r2SCAN+rVV10 gives Y4ZrSb5 (I4/mmm) an Y 4d PDOS per atom integrated over occupied states of 2.0, a Zr 4d PDOS per atom integrated over occupied states of 2.9, an occupied Zr 4d band center relative to the Fermi level of -2.64 eV, a Sb 5s PDOS per atom integrated over occupied states of 1.5, an occupied Sb 5s band center relative to the Fermi level of -9.56 eV and a Sb 5p PDOS per atom integrated over occupied states of 3.9.
r2SCAN meta-GGA predicts that Sr2Pt4GaAl3 (P-4m2) has a Pt 5d PDOS per atom integrated over occupied states of 9.2, an occupied Pt 5d band center relative to the Fermi level of -3.71 eV, a Ga 4s PDOS per atom integrated over occupied states of 1.3, an occupied Ga 4s band center relative to the Fermi level of -6.61 eV, a Ga 4p PDOS per atom integrated over occupied states of 2.3 and an occupied Ga 4p band center relative to the Fermi level of -3.40 eV.
r2SCAN meta-GGA gives La2MgIr3P4 (P-4m2) a La 5d PDOS per atom integrated over occupied states of 2.3, an occupied La 5d band center relative to the Fermi level of -3.19 eV, a La 4f PDOS per atom integrated over occupied states of 0.2, an occupied La 4f band center relative to the Fermi level of -1.98 eV, an Ir 5d PDOS per atom integrated over occupied states of 8.0 and an occupied Ir 5d band center relative to the Fermi level of -3.28 eV.
r2SCAN meta-GGA gives LiInNb3Cl9 (P-1) an In 5s PDOS per atom integrated over occupied states of 2.0, a barycentre of the filled part of the In 5s band referenced to the valence band edge E_v of -3.44 eV, an In 5p PDOS per atom integrated over occupied states of 0.6, a Nb 4d PDOS per atom integrated over occupied states of 3.8, a barycentre of the filled part of the Nb 4d band referenced to the valence band edge E_v of -3.21 eV and a Cl 3p PDOS per atom integrated over occupied states of 5.4.